formula  space group  case  theory  cell volume per atom [Å³/atom]
GaZn2Rh  P6_3/mmc, #194  -  SOGGA  14.8
ZnHgCd4Se6  P3m1, #156  -  r2SCAN  27.9
Mg2Cd3STe4  R3m, #160  -  HSE06  32.5
AgZrHfMg  P4mm, #99  -  mBEEF  20.6
Ga3AsSb2  P3m1  at 4 GPa  PBEsol  25.0
ordered Hf0.25Zr0.75I2  R3m, #160  -  HSE06+D3  30.7
Sn2ScLiO6  R3, #146  -  PBEsol  11.5
Ca3Se2Te  P-3m1  at 2 GPa  PET-OMAD-S (machine-learned potential)  26.0
BS  P-3m1, #164  -  PBEsol+D3(BJ)  13.0
Ir2TiAl4  R-3m  -  HSE06  15.2
Sn2Se  P6_3/mmc, #194  -  HSE06  26.2
AlWS4  C2/m, #12  -  r2SCAN  19.0
Cu2Ga2Te3S  C2  -  PBEsol  24.4
KAlH2  Cmcm  -  PET-OMat-S (machine-learned potential)  19.8
V2LuYSe8  I-4, #82  -  LDA  23.1
HgCd2STe2  Imm2, #44  -  Stillinger-Weber (force field)  30.7